Q: What does DFT-r2SCAN give for Ho2InSe [Cmcm]?
A: The mass per unit volume is 8.58 g/cc, the energy relative to the most stable decomposition products is -1 meV/atom and the total DOS at the Fermi energy is 0.42 per eV per atom.